rhombohedral Li7NpS6 (R3, no. 146) by r2SCAN shifted to the HSE06 gap → real part of the refractive index at 589 nm with the electric field perpendicular to c 2.40, refractive index n_c at 589 nm 2.66